Simulation summary

a single C adatom on bare CoSi2(111), ending in a Si-Co-Si trilayer / rev-vdW-DF2 (remark: not checked against measurements) / energy change on adsorbing an isolated atom on the surface (negative if bound) -6.273 eV
a single Ir adatom on Ni(100) / RPBE (remark: the same calculation in r2SCAN+rVV10 missed its lab check on metal adatoms) / energy change on adsorbing an isolated atom on the surface (negative if bound) -5.272 eV
single Na atom adsorbed on Ir(100) / r2SCAN+rVV10 (remark: this method missed its lab check on metal adatoms) / energy change on adsorbing an isolated atom on the surface (negative if bound) -3.218 eV
a single Si adatom on monolayer WS2 / DFT-PBEsol (remark: not checked against measurements) / energy change on adsorbing an isolated atom on the surface (negative if bound) -1.415 eV
a single Y adatom on bare MgO(100) / rev-vdW-DF2 (remark: the same calculation in r2SCAN+rVV10 missed its lab check on metal adatoms) / energy change on adsorbing an isolated atom on the surface (negative if bound) -1.762 eV
isolated Mn adatom on strained Cu(110) (in-plane εxx = εyy = −1.5%) / DFT-PBEsol (remark: the same calculation in r2SCAN+rVV10 missed its lab check on metal adatoms) / energy change on adsorbing an isolated atom on the surface (negative if bound) -3.333 eV
single C atom adsorbed on W(211) / r2SCAN+rVV10 (remark: not checked against measurements; the program warned about an electronic state; the slab's magnetism may be an artefact) / energy change on adsorbing an isolated atom on the surface (negative if bound) -7.576 eV
single C adatom on uncoated GaAs(110) / rev-vdW-DF2 (remark: not checked against measurements; the adatom is metastable, as it's lower once it enters or rearranges the surface) / energy change on adsorbing an isolated atom on the surface (negative if bound) -4.174 eV
adsorbed Cu monomer on two Cu monolayers grown pseudomorphically on Mo(110) / r2SCAN+rVV10 (remark: this method missed its lab check on metal adatoms; the adatom is partly embedded, or the surface buckles under it; the added element's arrangement is assumed) / energy change on adsorbing an isolated atom on the surface (negative if bound) -3.854 eV
adsorbed Cu monomer on Ag(111) stretched biaxially by 3% / r2SCAN+rVV10 (remark: this method missed its lab check on metal adatoms) / energy change on adsorbing an isolated atom on the surface (negative if bound) -2.775 eV
single Ru adatom on monolayer h-BN under 3% of biaxial tension / HSE06+D3(BJ)//r2SCAN+rVV10 (remark: the same calculation in r2SCAN+rVV10 missed its lab check on metal adatoms) / energy change on adsorbing an isolated atom on the surface (negative if bound) -1.027 eV
single Sb atom adsorbed on Pd(100) / r2SCAN+rVV10 (remark: not checked against measurements; the slab's magnetism may be an artefact) / energy change on adsorbing an isolated atom on the surface (negative if bound) -5.334 eV
adsorbed Si monomer on clean α-Al2O3(0001) / HSE06+D3(BJ)//r2SCAN+rVV10 (remark: not checked against measurements) / energy change on adsorbing an isolated atom on the surface (negative if bound) -2.551 eV
single Ta atom adsorbed on V(110) / r2SCAN+rVV10 (remark: this method missed its lab check on metal adatoms; the slab's magnetism may be an artefact) / energy change on adsorbing an isolated atom on the surface (negative if bound) -6.476 eV
isolated Ti adatom on single-layer MoSe2 / rev-vdW-DF2 (remark: the same calculation in r2SCAN+rVV10 missed its lab check on metal adatoms; a closer site of lower spin may have been missed) / energy change on adsorbing an isolated atom on the surface (negative if bound) -2.187 eV
a single Ag adatom on bare β-Si3N4(0001) / r2SCAN+rVV10 (remark: this method missed its lab check on metal adatoms; it lies within the top layers, so is no ordinary adatom; the surface is metastable, as it has a lower form) / energy change on adsorbing an isolated atom on the surface (negative if bound) -2.507 eV
a single Ga adatom on Ru(0001) / RPBE (remark: the same calculation in r2SCAN+rVV10 missed its lab check on metal adatoms) / energy change on adsorbing an isolated atom on the surface (negative if bound) -3.100 eV
single P atom adsorbed on Al(100) / r2SCAN+rVV10 (remark: not checked against measurements) / energy change on adsorbing an isolated atom on the surface (negative if bound) -4.615 eV
a single Na adatom on Si(111), with one H on each top Si atom / DFT-PBEsol (remark: the same calculation in r2SCAN+rVV10 missed its lab check on metal adatoms) / energy change on adsorbing an isolated atom on the surface (negative if bound) -1.019 eV
single H atom adsorbed on Nb(110) / DFT-PBEsol (remark: not checked against measurements) / energy change on adsorbing an isolated atom on the surface (negative if bound) -3.336 eV
isolated Au adatom on clean m-HfO2(-111) / DFT-PBEsol (remark: the same calculation in r2SCAN+rVV10 missed its lab check on metal adatoms) / energy change on adsorbing an isolated atom on the surface (negative if bound) -1.246 eV
B (isolated adatom) on TaN (cubic phase, bare (100) surface, distorted) / rev-vdW-DF2 (remark: not checked against measurements; a lower site may have been missed; the adatom is metastable, as it's lower once it enters or rearranges the surface; a soft, vacancy-free slab, unlike the real crystal) / energy change on adsorbing an isolated atom on the surface (negative if bound) -5.614 eV
a single Na adatom on monolayer 1T-HfS2 / r2SCAN+rVV10 (remark: this method missed its lab check on metal adatoms; may depend on the cell and k-mesh) / energy change on adsorbing an isolated atom on the surface (negative if bound) -2.428 eV
single Ir atom adsorbed on Mg(0001) / r2SCAN+rVV10 (remark: this method missed its lab check on metal adatoms; the adatom is metastable, as it's lower once it enters or rearranges the surface) / energy change on adsorbing an isolated atom on the surface (negative if bound) -5.227 eV
a single Ni adatom on Au(111) under 3% of biaxial tension / DFT-PBEsol (remark: the same calculation in r2SCAN+rVV10 missed its lab check on metal adatoms; functionals disagree on its spin) / energy change on adsorbing an isolated atom on the surface (negative if bound) -3.704 eV
single S adatom on uncoated ZrN(100) / r2SCAN+rVV10 (remark: not checked against measurements; the program warned about an electronic state) / energy change on adsorbing an isolated atom on the surface (negative if bound) -5.148 eV
single Pt atom adsorbed on the H-passivated Ge(100)-2×1 surface with one H per dimer atom / rev-vdW-DF2 (remark: the same calculation in r2SCAN+rVV10 missed its lab check on metal adatoms; a lower site was missed; a lower site may have been missed; the adatom is metastable, as it's lower once it enters or rearranges the surface; it has partly or wholly broken a bond of the surface) / energy change on adsorbing an isolated atom on the surface (negative if bound) -4.519 eV
isolated C adatom on a 1T-ZrS2 monolayer / r2SCAN+rVV10 (remark: not checked against measurements; the adatom is metastable, as it's lower once it enters or rearranges the surface) / energy change on adsorbing an isolated atom on the surface (negative if bound) -3.869 eV
single Hf atom adsorbed on Rh(100) / r2SCAN+rVV10 (remark: this method missed its lab check on metal adatoms; the program warned about an electronic state) / energy change on adsorbing an isolated atom on the surface (negative if bound) -8.511 eV
single titanium adatom on the bare NiSi(010) surface indexed in the Pnma setting with b as the smallest lattice parameter / RPBE (remark: the same calculation in r2SCAN+rVV10 missed its lab check on metal adatoms; the adatom is metastable, as it's lower once it enters or rearranges the surface; probably depends on the cell's size; the thin slab distorts; the surface is metastable, as it has a lower form) / energy change on adsorbing an isolated atom on the surface (negative if bound) -5.346 eV
a single Co adatom on bare InP(110) / rev-vdW-DF2 (remark: the same calculation in r2SCAN+rVV10 missed its lab check on metal adatoms; a lower site was missed; the adatom is metastable, as it's lower once it enters or rearranges the surface; it lies within the top layers, so is no ordinary adatom) / energy change on adsorbing an isolated atom on the surface (negative if bound) -3.102 eV
a single Os adatom on monolayer WSe2 / DFT-PBEsol (remark: the same calculation in r2SCAN+rVV10 missed its lab check on metal adatoms; the adatom is metastable, as it's lower once it enters or rearranges the surface) / energy change on adsorbing an isolated atom on the surface (negative if bound) -3.010 eV